Computed values

compound & symmetry & system & method & substitution energy [eV] \\
\hline
In8PAs7 & Cm, no. 8 & Sb_As (site 4 of 7), 1 in every 21 substituted & r²SCAN+D3(BJ)-ATM & 0.49 \\